Calculated properties

At the r²SCAN+rVV10 level, a free-standing (101) film of 6 cation layers cut from anatase (I41/amd) TiO2 (2×1 cell, bare, doped with 2 Y for Ti and 1 O vacancy per 39 Å² cell, dopants in the outermost cation layer) (remark: not checked against measurements) shows a solution energy (taking up bixbyite Y2O3 and giving off rutile TiO2) of 0.642 eV per Y and a change in the vacuum level difference across the slab relative to the undoped slab (surface closer to the dopants minus surface farther away) of -1.25 eV.
According to PBEsol on r²SCAN+rVV10 geometries, a substrate-free Hf0.5Zr0.5O2 film 6 cation layers thick, cut parallel to the (101) plane of the tetragonal P42/nmc crystal (indexed on a 3.6 × 3.6 × 5.2 Å cell, Hf and Zr in alternate planes, 1×2 cell, bare, doped with 2 Y for Hf and 1 O vacancy per 90 Å² cell, dopants in the outermost cation layer at the face with the lower vacuum level before doping) (remark: not checked against measurements; the doped film is only metastable) has a dopant solution energy (bixbyite Y2O3 consumed, monoclinic HfO2 formed) of -0.933 eV per Y and a change in vacuum level difference upon doping (initially higher-E_vac face minus initially lower-E_vac face) of 0.36 eV.
At the r²SCAN+rVV10 level, a polar o-phase (Pca21) HfO2 (111) film with 6 layers of metal ions and vacuum on both sides (P along c, 1 × (+OH⁻ positive face, +H⁺ negative face), 2 Y-for-Hf substitution and 1 V_O per 45 Å² surface cell, dopants in the first cation layer at the P-head face) (remark: not checked against measurements; includes a lasting rearrangement of the host) shows a dopant solution energy (bixbyite Y2O3 consumed, monoclinic HfO2 formed) of -0.929 eV per Y.
At the PBEsol on r²SCAN+rVV10 geometries level, the 6-cation-layer free-standing (10-10) slab of hexagonal wurtzite GaN (P63mc) (2×1 cell, bare, 1 Y_Ga per 33 Å² cell, dopants in the middle layers) (remark: not checked against measurements) shows a solution energy (taking up rock-salt YN and giving off wurtzite GaN) of 1.394 eV per Y and an absolute value of the change in the vacuum potential jump on dopant incorporation of 0.18 eV.
According to r²SCAN on r²SCAN+rVV10 geometries, a polar o-phase (Pca21) ZrO2 (001) film with 6 layers of metal ions and vacuum on both sides (P ∥ c, 1×2 supercell of area 53 Å², 2 OH⁻/H⁺ adsorbate pairs on the +/− polar faces, 2 Y on Zr sites plus 1 V_O, dopants in the first cation layer at the − face) (remark: not checked against measurements; includes a lasting rearrangement of the host) has a dopant solution energy (bixbyite Y2O3 consumed, monoclinic ZrO2 formed) of -0.280 eV per Y.